Task: estimate the r2SCAN+U result for TlAl7Cr7HfSb8O48 [C2].
Answer: average volume per atom 10.3 Å³ per atom

Task: estimate the DFT (r2SCAN) result for Nb₉Rb₄O₁₆ [Fmm2, no. 42].
Answer: shear modulus G 65 GPa and Young's modulus E 167 GPa

Q: What does DFT (r2SCAN) give for Nowotny–Juza lithium zinc arsenide?
A: The ρ is 4.75 g/cm3, the decomposition energy (negative if stable) is -123 meV per atom and the E_coh per atom is 2.60 eV atom⁻¹.
As measured, LiZnAs (F-43m) has a density of 4.58 g/cm³ (zincblende).

Q: What does DFT (r2SCAN) give for the (001) surface of LaBiAl2O6 [Cmc21] (remark: perhaps lowered by a distortion)?
A: The γ_surf is 1.33 J/m2.

Q: What does r2SCAN+rVV10 give for Hf₁₆CsSi₁₆Sb₉Te₇ [Cm, no. 8]?
A: The formation energy is -0.67 eV atom⁻¹.

Task: estimate the a learned potential (on structures that it relaxed and DFT didn't) result for lithium orthoniobate [I4̄2m, no. 121] (ion: H, by: interstitial, directions: 3).
Answer: ML-potential 3D percolation barrier for interstitial H migration 0.42 eV

Q: What does DFT (r2SCAN) give for HgCuTi₂ [P4mm, no. 99]?
A: The DOS at EF is 0.57 per eV per atom.

Q: What does DFT (r2SCAN) give for CsScRuC₆N₆ [F4̄3m, no. 216]?
A: The formation energy is -0.39 eV atom⁻¹.

Q: What does DFT (r2SCAN) give for zinc tantalate(0001) surface [P3̄, no. 147] (remark: may be polar)?
A: The γ_surf is 1.61 J/m2.

Q: What does DFT (r2SCAN) give for the (100) surface of YNi4Si [Cmmm] (no spin)?
A: The γ_surf is 2.13 J/m2.

Q: What does DFT (r2SCAN) give for Mo₂GeCAs [P3m1, no. 156]?
A: The magnetization M is 0.00 μ_B/atom.

Task: estimate the PBEsol, at the ground state's structure result for AlGaMg₂BaN₄ [P2/m, no. 10].
Answer: Ce(III) 5d level depth below EC (est.) 0.39 eV

Task: estimate the DFT (r2SCAN) result for Au₃CuHf₄ [Pmm2, no. 25] (remark: the magnetic order is undecided).
Answer: highest magnetic moment on any atom 0.32 μ_B, μ0M 0.18 T, absolute value of the spin polarization at EF 54 % and energy change from FM to the most stable non-FM ordering 3 meV per magnetic atom

Task: estimate the DFT (r2SCAN) result for Ru₂CsAs₂ [I4/mmm, no. 139] (face: (0 0 1)).
Answer: weighted surface energy of the Wulff shape 0.66 J/m2, dominant facet family's share of the equilibrium crystal shape (ECS) area 55 %, flatness of the equilibrium crystal shape 2.91, Wulff shape elongation 1, ECS sphericity 0.78 and formation energy of a 5-nanometer particle -0.339 eV atom⁻¹

Task: estimate the r2SCAN+rVV10 result for the (01-12) surface of Cd8TeS15 [R3].
Answer: γ_surf 0.46 J/m2

Q: What does DFT (r2SCAN) give for the (001) surface of Zr7Ni2As8 [Pm] (no spin)?
A: The γ_surf is 1.09 J/m2.

Task: estimate the DFT (r2SCAN) result for Al₄YN₅ [P6₃mc, no. 186].
Answer: calculated band gap 3.10 eV

Task: estimate the DFT (r2SCAN) result for Zr₅Pt₂N₄(011̄3) surface [P3̄m1, no. 164].
Answer: work function 3.01 eV

Task: estimate the DFT (r2SCAN) result for BiW₄Ta [P4/nmm, no. 129].
Answer: compression modulus 79 GPa

Task: estimate the DFT (r2SCAN) result for Ru₇Ti₆Sc(404̄1) surface [R3̄, no. 148].
Answer: γ_surf 2.95 J/m2

Q: What does DFT (r2SCAN) give for PaAlC2 [P3m1]?
A: The compression modulus is 166 GPa.

Q: What does DFT (r2SCAN) give for Ti₆Pd₂Cu₂La₂Sr₁₃O₃₅ [Cm, no. 8]?
A: The average volume per atom is 12.9 Å³ per atom.

Q: What does the study of a defect (r2SCAN+rVV10, along one configuration coordinate) give for the Ge_As defect in zinc-blende aluminum arsenide [F4̄3m, no. 216]?
A: The defect electron-phonon coupling strength (Huang-Rhys S) is 7.8 and the room-temperature spectral width of the acceptor emission is 0.32 eV.

Q: What does r2SCAN+rVV10 give for MgZnBeTe3 [Cc]?
A: The shear modulus G is 23 GPa and the Young's modulus E is 59 GPa.

Task: estimate the hybrid DFT (HSE06) result for AlYLi₂O₄ [I4̄2m, no. 121].
Answer: calculated band gap 6.94 eV

Q: What does DFT (r2SCAN) give for Cu3Au-type PbPt₃?
A: The shear modulus G is 47 GPa and the Young's modulus E is 129 GPa.

Q: What does DFT (r2SCAN) give for Ta₃Sc₅B₄C₆(101̄3) surface [P3m1, no. 156]?
A: The γ_surf is 2.52 J/m2.

Q: What does DFT (r2SCAN) give for EuLa₂O₂ [I4/mmm, no. 139]?
A: The weighted surface energy of the Wulff shape is 0.55 J/m2, the flatness of the equilibrium crystal shape is 1.28, the Wulff shape elongation is 1, the ECS sphericity is 0.90 and the formation energy of a 5-nanometer particle is -2.282 eV atom⁻¹.

Q: What does DFT (r2SCAN) give for the neutral V_Zn defect in Zn₁₅GeS₁₆ [I4̄3m, no. 217] (in the zinc-rich limit)?
A: The defect formation enthalpy ΔHf is 1.51 eV.

Task: estimate the DFT (r2SCAN) result for AlGaRh₂ [Fm3̄m, no. 225].
Answer: formation energy -0.94 eV atom⁻¹

Task: estimate the DFT (r2SCAN) result for Al₃Zn₃O₈ [R3̄m, no. 166].
Answer: formation energy -2.46 eV atom⁻¹

Task: estimate the a search for surface states (r2SCAN) result for barium carbide [P3₁21, no. 152].
Answer: calculated extent of unoccupied surface states into the band gap 0.00 eV, calculated extent of occupied surface states into the band gap 0.22 eV and calculated total in-gap energy width of surface states 0.22 eV